DyFe₄B [P6/mmm]
functional: r2SCAN meta-GGA
bulk elastic modulus: 153 GPa

LiOsGe4 [I4/mcm]
functional: r2SCAN meta-GGA
formation enthalpy: -0.1 eV atom⁻¹

Mg₃RhSn [Cmcm]
functional: r2SCAN meta-GGA
mean atomic volume: 19 Å³/atom

Rb2VF4 [I4/mmm]
functional: r2SCAN meta-GGA
elastic shear modulus: 22.7 GPa
Young's modulus: 59 GPa

Ga₂SiTe [I4̄2d]
functional: HSEsol
formation enthalpy: -0.2 eV atom⁻¹

Zr₈ON₂ [C2/m]
functional: r2SCAN meta-GGA
formation enthalpy: -1.3 eV atom⁻¹

ordered CdTe₀.₂₅S₀.₇₅ [R3m]
functional: r²SCAN+rVV10
calculated minimum direct band gap: 0.21 eV

Sc5S6 [C2/m]
functional: r2SCAN meta-GGA
formation enthalpy: -2.2 eV atom⁻¹

Li₆ZnGe₂ [C2/m]
functional: r2SCAN meta-GGA
formation enthalpy: -0.3 eV atom⁻¹

Y₄Zr₃O₁₂ [P1̄]
functional: HSE06 hybrid DFT
net magnetic moment μ: 0.0 Bohr magnetons per atom

Fe₈Ga₂Si [C2/m], (1 1 2) surface plane
functional: r2SCAN meta-GGA
workfunction: 4.7 eV

Li2ZnSnTe4 [I-42m]
functional: r²SCAN+rVV10
mean atomic volume: 31 Å³/atom

Zr₅Au₃ [P4/mmm], (0 0 1) surface plane
functional: r2SCAN meta-GGA
workfunction: 4.5 eV

scheelite-type SrZnF₄
functional: r2SCAN meta-GGA
formation enthalpy: -3.4 eV atom⁻¹

La₂Ni₃Ge [R3̄m]
functional: r2SCAN meta-GGA
density ρ: 8.37 g/cm³
energy above the convex hull of competing phases: 155 meV atom⁻¹
crystal binding energy relative to isolated atoms: 4.65 eV atom⁻¹
DOS at the Fermi level: 0.81 per eV per atom

Li₃MgZn [R3m], (101̄1) surface plane
functional: r2SCAN meta-GGA
surface energy γ: 0.6 J/m2

Ag2HgSiSe4 [I-42m], (101) surface
functional: r²SCAN+rVV10
remark: perhaps lowered by a distortion
surface energy γ: 0.4 J/m2

Nd₂Co₂In [P4/mbm]
functional: r2SCAN meta-GGA
mean atomic volume: 22 Å³/atom

ThHf2Co9 [R-3m], u: 10.0, j: 1.2, double counting: fixed, bands: r2scan, kelvin: 600
functional: r²SCAN+DMFT at 600 K with U = 10 eV, J = 1.2 eV and a fixed double counting, paramagnetic, with an assumed rate for phonons
ρ (paramagnetic, DMFT, T = 600 K): 91 μΩ-cm

Na₂HgO₂ [I4/mmm]
functional: r2SCAN meta-GGA
bulk elastic modulus: 51 GPa

1T-HfS2 [P-3m1]
functional: derived from AMSET without the carriers' screening of phonons (r²SCAN's bands fitted to HSE06's, with spin-orbit coupling), and from the phonons' Boltzmann equation (r²SCAN+rVV10)
dimensionless figure of merit at 600 K, optimized over hole concentration, with the phonon thermal conductivity scaled from 300 K: 0.050

Ni₂Si(P₂O₇)₂ [C2/c]
functional: r²SCAN+U
formation enthalpy: -2.3 eV atom⁻¹

Sb₈Se₃ [R3̄m]
functional: r²SCAN+D4
hyperbolic window width ΔE: 0.00 eV
C* (CIE L*C*h): 3
lightness in CIE L*a*b* colour space: 84
CIELAB a*: -2
CIELAB yellow-blue coordinate b*: -1
fraction of incident solar radiation absorbed by a flat surface: 42 %

AgZn2InTe4 [I-42m]
functional: r²SCAN, without spin-orbit coupling, over all directions
electron effective mass m*: 0.10 mₑ